- Nb<sub>2</sub>WCo<sub>9</sub> (space group P4/mmm, tetragonal): r2SCAN principal component of the electric field gradient at the niobium site 0.23 ×10²¹ V/m², EFG asymmetry parameter η at the Nb site 0.00, abs(C<sub>Q</sub>) for Nb 1.81 MHz, frequency of the uppermost Nb NQR line 0.302 MHz, principal component of the electric field gradient at the tungsten site -1.65 ×10²¹ V/m², EFG asymmetry parameter η at the W site 0.00
- Ca2ZnPtO6 (space group P21/c): r2SCAN principal component of the electric field gradient at the calcium site -2.23 ×10²¹ V/m², EFG asymmetry parameter η at the Ca site 0.29, abs(C<sub>Q</sub>) for Ca 2.20 MHz, frequency of the uppermost Ca NQR line 0.467 MHz, principal component of the electric field gradient at the zinc site -1.81 ×10²¹ V/m², EFG asymmetry parameter η at the Zn site 0.50
- Ca<sub>2</sub>Pt<sub>2</sub>In<sub>3</sub>Ga (space group Cm, monoclinic): r2SCAN principal component of the electric field gradient at the gallium site 6.54 ×10²¹ V/m², EFG asymmetry parameter η at the Ga site 0.13, abs(C<sub>Q</sub>) for Ga 27.0 MHz, frequency of the uppermost Ga NQR line 13.5 MHz
- Ba<sub>2</sub>Pd<sub>5</sub>In<sub>3</sub> (space group Ibam, orthorhombic): r2SCAN principal component of the electric field gradient at the barium site -1.34 ×10²¹ V/m², EFG asymmetry parameter η at the Ba site 0.38, abs(C<sub>Q</sub>) for Ba 7.66 MHz, frequency of the uppermost Ba NQR line 3.92 MHz
- Ti6CuSb2 (space group P-62m): r2SCAN principal component of the electric field gradient at the copper site 0.55 ×10²¹ V/m², EFG asymmetry parameter η at the Cu site 0.14, abs(C<sub>Q</sub>) for Cu 2.92 MHz, frequency of the uppermost Cu NQR line 1.47 MHz, principal component of the electric field gradient at the antimony site 6.32 ×10²¹ V/m², EFG asymmetry parameter η at the Sb site 0.00
- KAg<sub>2</sub> (space group P6<sub>3</sub>/mmc, hexagonal): r2SCAN principal component of the electric field gradient at the potassium site -0.74 ×10²¹ V/m², EFG asymmetry parameter η at the K site 0.00, abs(C<sub>Q</sub>) for K 1.08 MHz, frequency of the uppermost K NQR line 0.542 MHz
- Sr<sub>2</sub>CaInO (space group P4/mmm, tetragonal): r2SCAN+rVV10 principal component of the electric field gradient at the oxygen site -1.10 ×10²¹ V/m², EFG asymmetry parameter η at the O site 0.00, abs(C<sub>Q</sub>) for O 0.679 MHz, frequency of the uppermost O NQR line 0.204 MHz
- Ca<sub>3</sub>MnNb<sub>3</sub>N<sub>8</sub> (space group R-3m, rhombohedral): r2SCAN principal component of the electric field gradient at the calcium site -3.66 ×10²¹ V/m², EFG asymmetry parameter η at the Ca site 0.01, abs(C<sub>Q</sub>) for Ca 3.61 MHz, frequency of the uppermost Ca NQR line 0.774 MHz, principal component of the electric field gradient at the manganese site -1.98 ×10²¹ V/m², EFG asymmetry parameter η at the Mn site 0.00
- La<sub>5</sub>PdIn<sub>2</sub> (space group Pbam, orthorhombic): r2SCAN principal component of the electric field gradient at the palladium site 11.9 ×10²¹ V/m², EFG asymmetry parameter η at the Pd site 0.50, abs(C<sub>Q</sub>) for Pd 190 MHz, frequency of the uppermost Pd NQR line 54.5 MHz, principal component of the electric field gradient at the indium site 6.95 ×10²¹ V/m², EFG asymmetry parameter η at the In site 0.22
- GdCBr (space group C2/m): r2SCAN+rVV10 principal component of the electric field gradient at the gadolinium site -12.9 ×10²¹ V/m², EFG asymmetry parameter η at the Gd site 0.16, abs(C<sub>Q</sub>) for Gd 396 MHz, frequency of the uppermost Gd NQR line 199 MHz, principal component of the electric field gradient at the carbon site -4.79 ×10²¹ V/m², EFG asymmetry parameter η at the C site 0.10
- TiRh<sub>3</sub>Zn<sub>2</sub> (space group P4/mmm, tetragonal): r2SCAN principal component of the electric field gradient at the titanium site 1.47 ×10²¹ V/m², EFG asymmetry parameter η at the Ti site 0.00, abs(C<sub>Q</sub>) for Ti 8.76 MHz, frequency of the uppermost Ti NQR line 1.88 MHz, principal component of the electric field gradient at the zinc site -0.23 ×10²¹ V/m², EFG asymmetry parameter η at the Zn site 0.00
- Pd<sub>8</sub>Pt<sub>2</sub>Sb (space group C2/m, monoclinic): r2SCAN principal component of the electric field gradient at the antimony site -2.12 ×10²¹ V/m², EFG asymmetry parameter η at the Sb site 0.76, abs(C<sub>Q</sub>) for Sb 27.8 MHz, frequency of the uppermost Sb NQR line 7.65 MHz
- K<sub>2</sub>U<sub>2</sub>HfS<sub>6</sub> (space group C2/m, monoclinic): r2SCAN+rVV10 principal component of the electric field gradient at the potassium site -1.69 ×10²¹ V/m², EFG asymmetry parameter η at the K site 0.14, abs(C<sub>Q</sub>) for K 2.47 MHz, frequency of the uppermost K NQR line 1.24 MHz, principal component of the electric field gradient at the hafnium site -2.76 ×10²¹ V/m², EFG asymmetry parameter η at the Hf site 0.71
- Sr<sub>2</sub>Pd<sub>4</sub>In<sub>3</sub>Sn (space group P-4m2, tetragonal): r2SCAN principal component of the electric field gradient at the strontium site -0.32 ×10²¹ V/m², EFG asymmetry parameter η at the Sr site 0.53, abs(C<sub>Q</sub>) for Sr 2.38 MHz, frequency of the uppermost Sr NQR line 0.387 MHz, principal component of the electric field gradient at the tin site -5.50 ×10²¹ V/m², EFG asymmetry parameter η at the Sn site 0.00
- Rh<sub>6</sub>B<sub>3</sub>As (space group P2<sub>1</sub>/m, monoclinic): r2SCAN principal component of the electric field gradient at the arsenic site 5.62 ×10²¹ V/m², EFG asymmetry parameter η at the As site 0.71, abs(C<sub>Q</sub>) for As 42.3 MHz, frequency of the uppermost As NQR line 22.8 MHz
- Y2MgZrO6 (space group P21/c): r2SCAN principal component of the electric field gradient at the zirconium site -3.52 ×10²¹ V/m², EFG asymmetry parameter η at the Zr site 0.87, abs(C<sub>Q</sub>) for Zr 15.0 MHz, frequency of the uppermost Zr NQR line 4.05 MHz
- Y3CSe2 (space group Fddd): r2SCAN principal component of the electric field gradient at the carbon site 0.23 ×10²¹ V/m², EFG asymmetry parameter η at the C site 0.11
- Ca<sub>5</sub>Mg<sub>2</sub>Zn (space group Pbam, orthorhombic): r2SCAN principal component of the electric field gradient at the magnesium site -0.31 ×10²¹ V/m², EFG asymmetry parameter η at the Mg site 0.84, abs(C<sub>Q</sub>) for Mg 1.49 MHz, frequency of the uppermost Mg NQR line 0.403 MHz, principal component of the electric field gradient at the zinc site 3.11 ×10²¹ V/m², EFG asymmetry parameter η at the Zn site 0.01
- W<sub>8</sub>Mo<sub>2</sub>Fe (space group C2/m, monoclinic): r2SCAN principal component of the electric field gradient at the molybdenum site -1.15 ×10²¹ V/m², EFG asymmetry parameter η at the Mo site 0.96, abs(C<sub>Q</sub>) for Mo 0.610 MHz, frequency of the uppermost Mo NQR line 0.162 MHz, principal component of the electric field gradient at the iron site 0.34 ×10²¹ V/m², EFG asymmetry parameter η at the Fe site 0.26
- NiIr<sub>3</sub>Sb<sub>8</sub> (space group P2/m, monoclinic): r2SCAN principal component of the electric field gradient at the nickel site -2.55 ×10²¹ V/m², EFG asymmetry parameter η at the Ni site 0.36, abs(C<sub>Q</sub>) for Ni 9.98 MHz, frequency of the uppermost Ni NQR line 5.10 MHz
- C12H14Cl4N4O2Pt (space group P-1): r2SCAN+rVV10 principal component of the electric field gradient at the oxygen site -14.3 ×10²¹ V/m², EFG asymmetry parameter η at the O site 0.36, abs(C<sub>Q</sub>) for O 8.88 MHz, frequency of the uppermost O NQR line 2.60 MHz
- NaCuSe<sub>3</sub> (space group C2/c, monoclinic): r2SCAN principal component of the electric field gradient at the sodium site 0.43 ×10²¹ V/m², EFG asymmetry parameter η at the Na site 0.77, abs(C<sub>Q</sub>) for Na 1.09 MHz, frequency of the uppermost Na NQR line 0.597 MHz, principal component of the electric field gradient at the copper site 4.48 ×10²¹ V/m², EFG asymmetry parameter η at the Cu site 0.31
- Na4SeS (space group P4/mmm): r2SCAN principal component of the electric field gradient at the sulfur site -0.64 ×10²¹ V/m², EFG asymmetry parameter η at the S site 0.00, abs(C<sub>Q</sub>) for S 1.08 MHz, frequency of the uppermost S NQR line 0.538 MHz
- MnCuZn<sub>4</sub> (space group P4/mmm, tetragonal): r2SCAN principal component of the electric field gradient at the manganese site 0.44 ×10²¹ V/m², EFG asymmetry parameter η at the Mn site 0.00, abs(C<sub>Q</sub>) for Mn 3.54 MHz, frequency of the uppermost Mn NQR line 1.06 MHz, principal component of the electric field gradient at the copper site 1.66 ×10²¹ V/m², EFG asymmetry parameter η at the Cu site 0.00